We ran GGA-PBE on Cu Σ5(310) with Ni and Zr and found that its work of separation is 3.25 J m⁻², its energy of segregation is -1.09 eV per solute, its embrittling potency is -0.619 eV per solute and its segregation energy for the most loosely bound solute is -0.375 eV.